First-principles data

Q: What does MACE-MPA-0 (machine-learned potential) give for cobalt substituting for titanium (Co$_\text{Ti}$) in rock-salt TiC (space group #225) (1 in 16)?
A: The ΔE$_{sub}$ is 3.7 eV.

Task: estimate the DFT-LDA result for manganese substituting for iron (Mn$_\text{Fe}$) in FeCo$_{2}$AlC (space group #10) (1 in 6) (remark: doubtful: it includes the strain energy of another functional's geometry).
Answer: ΔE$_{sub}$ 0.2 eV

Task: estimate the optB88-vdW result for lead substituting for zinc (Pb$_\text{Zn}$) (site 1 of 2) in 4H-ZnS (1 in 16) (remark: doubtful: it includes the strain energy of another functional's geometry).
Answer: ΔE$_{sub}$ 2.0 eV

Task: estimate the BEEF-vdW result for silver substituting for indium (Ag$_\text{In}$) in ZrZnInAl (space group #47) (1 in 8) (remark: doubtful: it includes the strain energy of another functional's geometry).
Answer: ΔE$_{sub}$ -0.2 eV

Task: estimate the rVV10 result for bismuth substituting for antimony (Bi$_\text{Sb}$) (next to 6 Te) in Sb$_{4}$S$_{3}$SeTe$_{2}$ (space group #8) (1 in 12).
Answer: ΔE$_{sub}$ -0.2 eV

Q: What does SevenNet-l3i5 (machine-learned potential) give for indium substituting for lead (In$_\text{Pb}$) (next to 1 Se and 5 Te) in Pb$_{4}$SeTe$_{3}$ (space group #2) (1 in 16)?
A: The ΔE$_{sub}$ is 0.3 eV.

Q: What does BEEF-vdW give for magnesium substituting for silicon (Mg$_\text{Si}$) in alpha-Ti$_{3}$C$_{2}$Si (1 in 8)?
A: The ΔE$_{sub}$ is 1.4 eV.

Q: What does r2SCAN meta-GGA give for lithium substituting for manganese (Li$_\text{Mn}$) in orthorhombic MnAl$_{6}$ (1 in 4)?
A: The ΔE$_{sub}$ is 1.6 eV.

Task: estimate the DFT (PBEsol) result for tellurium substituting for lead (Te$_\text{Pb}$) in B1 PbSe (1 in 16) (remark: doubtful).
Answer: ΔE$_{sub}$ 1.6 eV

Q: What does DFT-LDA give for zinc substituting for gallium (Zn$_\text{Ga}$) (site 2 of 2) in InGa$_{4}$As$_{2}$Sb$_{3}$ (space group #22) (1 in 12) (remark: doubtful: it includes the strain energy of another functional's geometry)?
A: The ΔE$_{sub}$ is 0.5 eV.

Task: estimate the BEEF-vdW result for cobalt substituting for copper (Co$_\text{Cu}$) in Rh$_{2}$PtCuAl$_{8}$ (space group #21) (1 in 4) (remark: doubtful: it includes the strain energy of another functional's geometry).
Answer: ΔE$_{sub}$ 0.1 eV

Task: estimate the r2SCAN+SOC result for palladium substituting for iridium (Pd$_\text{Ir}$) (site 3 of 3) in W$_{2}$Ru$_{3}$Ir$_{3}$ (space group #6) (1 in 12) (remark: doubtful: it includes the strain energy of another functional's geometry).
Answer: ΔE$_{sub}$ 0.8 eV